HSE06 hybrid DFT run on NaCu3Te2 (R-3m) finished: theoretical band gap = 1.04 eV
r²SCAN+U+rVV10 run on rhombohedral MnMoBr₆ (R3, no. 146) finished: volume = 27.9 Å³ per atom
r2SCAN meta-GGA run on monoclinic KNiSn₂O₆ (C2/m, no. 12) finished: density = 4.51 g/cm³, energy above competing phases = 58 meV/atom, cohesive energy = 4.54 eV/atom
r²SCANh run on cubic CsLi₃TiS₄ (P4̄3m, no. 215) finished: volume = 28.2 Å³ per atom
HSE06+D3 run on PbPdO2 (Imma) finished: theoretical band gap = 0.85 eV
r2SCAN meta-GGA run on monoclinic TlCu₃Se₂ (C2/m, no. 12) finished: formation energy = -0.24 eV per atom
HSE06 hybrid DFT run on monoclinic K₂Ag₂GeSe₄ (P2/c, no. 13) finished: theoretical band gap = 2.04 eV [measured: K2Ag2GeSe4 (orthorhombic): band gap = 2.0 eV]
DFT (r²SCAN) run on rhombohedral BaMn(TeO₃)₂ (R3̄, no. 148), start: r²SCAN finished: band gap of the r2SCAN run from which G0W0 starts = 2.60 eV
r2SCAN meta-GGA run on tetragonal TlSiTe₂ (I4̄2m, no. 121) finished: density = 5.38 g/cm³, energy above competing phases = 50 meV/atom, cohesive energy = 3.02 eV/atom
r2SCAN meta-GGA run on trigonal Na₂Ba₂Ir₂O₉ (P3̄m1, no. 164) finished: theoretical least direct gap = 0.73 eV
r2SCAN meta-GGA run on tetragonal Lu₂Y₂AgAu₃ (P4̄m2, no. 115) finished: shear modulus = 31 GPa, Young's modulus = 85 GPa
r²SCAN+D4 run on triclinic As₄S₇ (P1, no. 1) finished: volume = 30.0 Å³ per atom
r2SCAN meta-GGA run on cubic Li₃TlSnSe₄ (P4̄3m, no. 215) finished: volume = 29.7 Å³ per atom
r²SCAN+U run on tetragonal Sr₂Fe₂O₅ (I4/mmm, no. 139) finished: largest atomic moment = 3.60 μB, magnetisation = 0.00 T, lead of parallel spins over the best other order = -309.9 meV per magnetic atom [measured: Sr2Fe2O5 (Pnma): ordered moment = 4.5 μB (for Fe, 77 K)]
r²SCAN+U run on monoclinic LiCr₂F₆ (C2/c, no. 15) finished: largest atomic moment = 3.16 μB, magnetisation = 0.82 T, lead of parallel spins over the best other order = 2 meV per magnetic atom
r²SCAN+rVV10 run on cubic Ca₂AuSb (Fm3̄m, no. 225), non-spin-polarized finished: bulk modulus = 51 GPa
DFT (PBE) run on Y3Sb (Pm-3m) finished: net magnetic moment = 0.00 μB per atom
G0W0@HSE06 run on NO2 (R3m), start: HSE06 finished: least direct gap by G0W0 from HSE06 = 4.33 eV, excess of the least direct gap over the band gap by G0W0 from HSE06 = 0.37 eV
r²SCAN+rVV10 run on hexagonal thallium(III) chloride (P6₃/m, no. 176) finished: net magnetic moment = 0.00 μB per atom
evGW0 from r²SCAN run on trigonal RhTeI (P3m1, no. 156) finished: least direct gap by evGW0 = 1.39 eV
r2SCAN meta-GGA run on hexagonal LaPt₄B (P6/mmm, no. 191) finished: theoretical band gap = 0.00 eV
r²SCANh run on CaMn2Sb2 (P42mc) finished: formation energy = -0.67 eV per atom
r2SCAN meta-GGA run on tetragonal perovskite barium titanate finished: net magnetic moment = 0.00 μB per atom
r²SCAN+rVV10 run on Cs3As (P63cm) finished: density = 4.33 g/cm³, energy above competing phases = -63 meV/atom, cohesive energy = 1.81 eV/atom